{"compound": "CTaV2", "space_group": "P4/nmm", "method": "r2SCAN", "maximum local magnetic moment [μ_B]": 0.74, "saturation magnetisation μ_0M_s [T]": 0.00, "unsigned degree of spin polarisation at E_F [%]": 0.00, "energy gain of the FM state over the most stable alternative spin configuration [meV per magnetic atom]": -17}
{"compound": "Li2Sn2Se3", "space_group": "R-3m", "system": "temperature: 600, bands: hse06, carriers: electrons, doping: 19", "method": "phonons at Γ and the response to a field (r2SCAN+rVV10)", "effective polar optical phonon energy [meV]": 21}
{"compound": "Cu2HgSSiTe3", "space_group": "Cm", "method": "r2SCAN, of the electrons alone, at long wavelengths", "optical anisotropy Δn": 0.420, "index of refraction (n)": 3.496}
{"compound": "HgTm2", "space_group": "I4/mmm", "method": "r2SCAN, with independent particles", "Im(ñ) of the film at 365 nm": 2.74, "365 nm refractive index (RI) of the film": 1.98}
{"compound": "InMgNa4O12P3", "space_group": "R3c", "method": "HSE06", "mean atomic volume [A^3/atom]": 12.1}
{"compound": "Rh3Th7", "space_group": "P63mc", "method": "r2SCAN", "formation energy per atom [eV atom⁻¹]": -0.61, "lab value": "formation enthalpy = -0.7849 eV/atom (hexagonal, 298 K)"}
{"compound": "GdO4V2", "space_group": "I41/amd", "method": "r2SCAN", "formation energy per atom [eV atom⁻¹]": -2.92}
{"compound": "Au3BaCd2", "space_group": "Pnma", "method": "r2SCAN", "magnetic moment per atom [Bohr magnetons per atom]": 0.00}